DFT results

r²SCAN run on LaPa3N6 (space group P21/m) finished: mean Bader basin volume (La) = 19.6 Å³, mean Bader basin volume (Pa) = 16.3 Å³, mean Bader basin volume (N) = 13.9 Å³
r²SCAN+rVV10 run on AgBi4S7 (space group Cm) finished: mean Bader basin volume (Ag) = 17.6 Å³, mean Bader basin volume (Bi) = 22.3 Å³, mean Bader basin volume (S) = 26.7 Å³
r²SCAN run on Au2Ba3In7 (space group R-3m) finished: resistivity times mean free path along worst axis = 20.2 ×10⁻¹⁶ Ω m²
r²SCAN run on C2N3OZr6 (space group C2/m) finished: absorption of a small sphere in water (400 to 700 nm) = 44 μm²/μm³, absorption of a small sphere in water (700 to 1350 nm) = 2.8 μm²/μm³